DFT results

At the r2SCAN, with a whole hole level, Nd$_2$SBr$_2$ (space group R-3m) shows a cross-section σ at the first sulfur K-edge NEXAFS peak with a full 1s hole of 0.145 Mb, a S K-edge first-peak energy with a full core hole of 2472.57 eV, a S K-edge E$_0$ (first inflection, FCH) of 2472.0 eV and a position of the sulfur K-edge absorption maximum in the full core-hole (FCH) approximation of 2475.2 eV.

According to r2SCAN, with a whole hole, CuBa$_2$S$_2$Br$_2$ (space group I4/mmm) has a cross-section σ at the first sulfur K-edge NEXAFS peak with a full 1s hole of 0.037 Mb, a S K-edge first-peak energy with a full core hole of 2468.98 eV, a S K-edge E$_0$ (first inflection, FCH) of 2468.2 eV and a position of the sulfur K-edge absorption maximum in the full core-hole (FCH) approximation of 2473.6 eV.

At the r2SCAN, with a whole hole level, La$_5$S$_4$Br (space group R-3m) shows a cross-section σ at the first sulfur K-edge NEXAFS peak with a full 1s hole of 0.177 Mb, a S K-edge first-peak energy with a full core hole of 2473.28 eV, a S K-edge E$_0$ (first inflection, FCH) of 2470.7 eV and a position of the sulfur K-edge absorption maximum in the full core-hole (FCH) approximation of 2473.3 eV.